Q: What does B3LYP-D4/C-PCM with no outer waters give for [CoCl(OH)(H2O)4]⁺ in aqueous solution (octahedral coordination, spin singlet) (remark: a closed shell was kept, though an open one is lower; a species may have a lower form)?
A: The bond distance R(Co–Cl) is 2.229 Å, the Co–O(hydroxide) bond distance is 1.839 Å, the shortest bond distance between cobalt and an aqua ligand is 1.934 Å and the greatest cobalt–oxygen bond length to an aqua ligand is 1.992 Å.